DFT results

PBEsol gives Ca+Hf co-substituted rocksalt Al0.75Sc0.25N (cation-site fractions: 4.17% Ca, 4.17% Hf) (fully relaxed Al32Sc12Hf2Ca2N48 supercell, one special quasi-random structure) (remark: not checked against measurements) a lattice constant a of 4.232 Å.

r2SCAN gives gallium and gadolinium co-doped zinc blende AlN, 8.33 at.% Ga and 8.33 at.% Gd on the cation sublattice (fully relaxed Al40Ga4Gd4N48 supercell, one special quasi-random structure) (remark: not checked against measurements) a lattice constant a of 4.460 Å.

r2SCAN gives La/P co-substituted Pca2₁ Hf0.5Zr0.5O2 (La on 3.12% of cation sites, P on 3.12% of cation sites) (fully relaxed Hf15Zr15LaPO64 supercell, one special quasi-random structure) (remark: not checked against measurements) a lattice constant a of 5.291 Å, a lattice constant b of 5.066 Å and a lattice constant c of 5.116 Å.

r2SCAN+rVV10 gives perovskite-type SrZrO3 in which scandium replaces 1 of the zirconium atoms and fluorine replaces 1 of the oxygen atoms in 8 formula units (zero-stress geometry in P1, lowest-energy atomic arrangement found, axes chosen so that a_pc ≤ b_pc ≤ c_pc) (remark: not checked against measurements) a lattice constant a of 4.096 Å, a lattice constant b of 4.097 Å, a lattice constant c of 4.098 Å, a volume per formula unit of 68.77 Å³, a mean bond angle at the anions that join octahedra of 155.5 degrees and a largest deviation of a cell angle from 90° of 0.4 degrees.

PBEsol predicts that rutile TiO2 with 1 Ti replaced by Be and 1 by W in a supercell of 16 formula units (minimum-energy configuration among those examined, no residual stress, sp. gr. P1, rutile parent-cell axes (a ≤ b)) (remark: not checked against measurements; the rutile cell is partly reconstructed; the rutile cell can't hold a distortion that may lower it) has a lattice constant a of 4.593 Å, a lattice constant b of 4.643 Å, a lattice constant c of 2.935 Å, a volume per formula unit of 31.29 Å³ and a largest deviation of a cell angle from 90° of 0.2 degrees.

r2SCAN+rVV10 predicts that (Be, Ge) co-doped layered hexagonal AlN with 16.7% Be and 16.7% Ge on the cation sites, layers held flat (fully relaxed Al32Be8Ge8N48 supercell, one special quasi-random structure) (remark: not checked against measurements) has a lattice constant a of 3.215 Å and a lattice constant c of 4.290 Å.

r2SCAN+rVV10 gives rock salt GaN with P on 4.17% of the anion sites (relaxed lattice, Ga48P2N46 simulation cell) (remark: not checked against measurements) a lattice constant a of 4.368 Å.

LDA predicts that anatase-phase TiO2 in which 2 In and 1 W replace Ti atoms in a cell of 16 formula units (most stable configuration found, fully relaxed cell, C2 symmetry, ideal anatase axes with a ≤ b) (remark: not checked against measurements) has a lattice constant a of 3.771 Å, a lattice constant b of 3.771 Å, a lattice constant c of 9.731 Å, a volume per formula unit of 34.60 Å³ and a largest deviation of a cell angle from 90° of 0.1 degrees.

LDA gives KNbO3 (perovskite) ((111) film, 0% epitaxial strain, R3m structure, pseudocubic cell with a ≤ b ≤ c) (remark: not checked against measurements; functionals give different space groups) a lattice constant a of 3.961 Å, a lattice constant b of 3.965 Å, a lattice constant c of 3.966 Å, a volume per formula unit of 62.28 Å³ and a mean bond angle at the anions that join octahedra of 173.4 degrees.

LDA gives Zn+W co-substituted rocksalt AlN (cation-site fractions: 12.5% Zn, 4.17% W) (fully relaxed Al40Zn6W2N48 supercell, one special quasi-random structure) (remark: not checked against measurements) a lattice constant a of 4.066 Å.

r2SCAN gives Y/P co-substituted Pca2₁ HfO2 (Y on 6.25% of cation sites, P on 6.25% of cation sites) (fully relaxed Hf28Y2P2O64 supercell, one special quasi-random structure) (remark: not checked against measurements) a lattice constant a of 5.290 Å, a lattice constant b of 5.073 Å and a lattice constant c of 5.104 Å.

LDA gives Zn0.67Mg0.33O with 4.17% cation-site Be doping in the layered-hexagonal (h-BN-type) phase, layers held planar (fully relaxed Zn30Mg16Be2O48 supercell, one special quasi-random structure) (remark: not checked against measurements) a lattice constant a of 3.372 Å and a lattice constant c of 4.321 Å.

LDA gives (Li, Nb) co-doped layered hexagonal GaN with 4.17% Li and 4.17% Nb on the cation sites, layers held flat (fully relaxed Ga44Li2Nb2N48 supercell, one special quasi-random structure) (remark: not checked against measurements) a lattice constant a of 3.288 Å and a lattice constant c of 4.669 Å.

LDA predicts that zinc and silicon co-doped zinc blende Al0.67Sc0.33N, 8.33 at.% Zn and 8.33 at.% Si on the cation sublattice (fully relaxed Al24Sc16Si4Zn4N48 supercell, one special quasi-random structure) (remark: not checked against measurements) has a lattice constant a of 4.490 Å.

r2SCAN+rVV10 gives zinc blende AlN with Mg on 8.33% of the cation sites and Sn on 8.33% of the cation sites (stress-free, one quasi-random Al40Mg4Sn4N48 cell) (remark: not checked against measurements) a lattice constant a of 4.436 Å.

r2SCAN gives cation-deficient rocksalt ZnO with 2.08% Zr and 2.08% compensating vacancies on the cation sublattice (fully relaxed Zn46ZrO48 supercell, one special quasi-random structure) (remark: not checked against measurements) a lattice constant a of 4.275 Å.

r2SCAN+rVV10 gives (Be, Si) co-doped layered hexagonal AlN with 16.7% Be and 16.7% Si on the cation sites, layers held flat (fully relaxed Al32Be8Si8N48 supercell, one special quasi-random structure) (remark: not checked against measurements) a lattice constant a of 3.203 Å and a lattice constant c of 4.157 Å.

LDA predicts that perovskite (SrZrO3)_8 containing 1 substitutional Si at Zr positions (fully relaxed, R-3, pseudocubic setting, a ≤ b ≤ c) (remark: not checked against measurements) has a lattice constant a of 4.004 Å, a lattice constant b of 4.004 Å, a lattice constant c of 4.004 Å, a volume per formula unit of 64.17 Å³, a mean bond angle at the anions that join octahedra of 159.2 degrees and a largest deviation of a cell angle from 90° of 0.1 degrees.

r2SCAN+rVV10 predicts that perovskite-type BaTiO3 in which strontium replaces 2 of the barium atoms and hafnium replaces 2 of the titanium atoms in 8 formula units (one fully relaxed SQS supercell, Cm symmetry, a_pc ≤ b_pc ≤ c_pc) (remark: not checked against measurements) has a lattice constant a of 4.008 Å, a lattice constant b of 4.008 Å, a lattice constant c of 4.078 Å, a volume per formula unit of 65.50 Å³, a mean bond angle at the anions that join octahedra of 173.2 degrees and a largest deviation of a cell angle from 90° of 0.2 degrees.

PBEsol predicts that zinc blende ZnO with Li on 25% of the cation sites and B on 25% of the cation sites (stress-free, one quasi-random Zn24Li12B12O48 cell) (remark: not checked against measurements) has a lattice constant a of 4.311 Å.

LDA gives NaCl-type Al0.75Sc0.25N with calcium substituting for 4.17% of the cations and oxygen for 4.17% of the anions (fully relaxed Al34Sc12Ca2N46O2 supercell, one special quasi-random structure) (remark: not checked against measurements) a lattice constant a of 4.171 Å.

r2SCAN+rVV10 predicts that (Ca, Zr) co-doped layered hexagonal GaN with 16.7% Ca and 16.7% Zr on the cation sites, layers held flat (epitaxial constraint: wurtzite-phase (0001), biaxial strain -2%, single quasirandom configuration, Ga32Ca8Zr8N48) (remark: not checked against measurements) has a lattice constant a of 3.288 Å and a lattice constant c of 5.413 Å.

PBEsol predicts that strontium and titanium co-doped zinc blende AlN, 8.33 at.% Sr and 8.33 at.% Ti on the cation sublattice (fully relaxed Al40Sr4Ti4N48 supercell, one special quasi-random structure) (remark: not checked against measurements) has a lattice constant a of 4.480 Å.

LDA gives (Zn, Ti) co-doped layered hexagonal GaN with 16.7% Zn and 16.7% Ti on the cation sites, layers held flat (epitaxial constraint: wurtzite-phase (0001), biaxial strain 0%, single quasirandom configuration, Ga32Zn8Ti8N48) (remark: not checked against measurements) a lattice constant a of 3.181 Å and a lattice constant c of 4.868 Å.